zero-bias MIM junction of FE Hf0.5Zr0.5O2(111) (Pca2_1) with Ru(0001) on both sides, 6 cation planes thick, ordered alloy, hcp Ru strained to fit the film, abrupt single-domain model, polarization counted from cubic fluorite, with Mo in place of all the outermost cations and 1 O added for each outermost cation at its top interface, polarized away from the top interface, at the interface that the polarization points away from by r2SCAN+rVV10 (remark: not checked against measurements; the film reconstructed here) → area-normalised count of contacts from film oxygen to electrode ruthenium 19.9 per nm², minimum distance between O in the film and Ru in the electrode 1.92 Å, average length of interfacial contacts between O atoms of the film and Ru atoms of the electrode 2.07 Å, area-normalised count of contacts from film molybdenum to electrode ruthenium 2.2 per nm², minimum distance between Mo in the film and Ru in the electrode 3.53 Å, average length of interfacial contacts between Mo atoms of the film and Ru atoms of the electrode 3.53 Å
a shorted capacitor of tetragonal (P4mm) PbZr0.5Ti0.5O3 (001) between O-ended RuO2(101) electrodes, 11 cation planes thick, ending in (Zr,Ti)O2, ordered alloy, rutile RuO2 strained to fit the film, abrupt single-domain model, at the interface that the polarization points away from by r2SCAN+rVV10 (remark: not checked against measurements; the electrode is strained by up to 5.5%; an electrode reconstructed; the film reconstructed here) → area-normalised count of contacts from film oxygen to electrode ruthenium 8.4 per nm², minimum distance between O in the film and Ru in the electrode 1.83 Å, average length of interfacial contacts between O atoms of the film and Ru atoms of the electrode 2.06 Å, area-normalised count of contacts from film titanium to electrode oxygen 2.1 per nm², minimum distance between Ti in the film and O in the electrode 1.96 Å, average length of interfacial contacts between Ti atoms of the film and O atoms of the electrode 2.10 Å